According to r²SCAN, Ir self-diffusion along the coherent interface of Ir(111) with Ru(0001) (matched at 1:1 surface cells, rotated by 0°, Ru strained by 0.5% and 0.5%) (remark: this method missed its lab check; an idealized interface) has an energy barrier for iridium-vacancy migration parallel to [1̄01] of 2.60 eV and an energy barrier for iridium-vacancy migration parallel to [12̄1] of 2.60 eV. According to r²SCAN, Ir self-diffusion along the Σ3 (111)[1-10] symmetric tilt grain boundary in fcc Ir (remark: this method missed its lab check) has an energy barrier for iridium-vacancy migration parallel to [11̄0] of 2.24 eV, an energy barrier for iridium-vacancy migration parallel to [112̄] of 2.24 eV, an Em(Ir_i) along [11̄0], self-interstitial of 0.19 eV and an Em(Ir_i) along [112̄], self-interstitial of 0.19 eV. At the r2SCAN+rVV10 level, Ir self-diffusion along the coincidence interface of Ir(111) with two sheets of graphene (matched at 13:16 surface cells, rotated by 13.9°, graphene strained by -0.5% and -0.5%) (remark: the same calculation in r2SCAN missed its lab check; an idealized interface) shows an energy barrier for iridium-vacancy migration parallel to [1̄01] of 2.35 eV, an energy barrier for iridium-vacancy migration parallel to [12̄1] of 2.35 eV, an Em(Ir_i) along [1̄01], self-interstitial of 0.88 eV and an Em(Ir_i) along [12̄1], self-interstitial of 0.88 eV. At the RPBE level, Ir self-diffusion along the coincidence interface of Ir(111) with N-terminated TiN(111) (matched at 16:13 surface cells, rotated by 13.9°, TiN strained by 0.8% and 0.8%) (remark: the same calculation in r2SCAN missed its lab check; an idealized interface) shows an energy barrier for iridium-vacancy migration parallel to [1̄01] of 1.82 eV, an energy barrier for iridium-vacancy migration parallel to [12̄1] of 1.82 eV, an Em(Ir_i) along [1̄01], self-interstitial of 1.50 eV and an Em(Ir_i) along [12̄1], self-interstitial of 1.50 eV.